First-principles data

We ran TPSS on triclinic ZrVTe₃S₅ (space group P1, #1) (remark: doubtful: it includes the strain energy of another functional's geometry) and found that its mixing enthalpy with respect to P422 ZrVTe₈ and P422 ZrVS₈ is 22.63 meV atom⁻¹.